Calculated properties

a-InGaZnO4 (cooling rate 270 K/ps), In atom (bonded to 6 O at 2.11 to 2.36 Å), no defects, quench #7 by DFT (r2SCAN) (remark: such values missed their lab check, which had only other elements; a learned potential made the glass; the sign means little, as η is near 1) -> C_Q(¹¹⁵In) 143 MHz, η_Q 0.93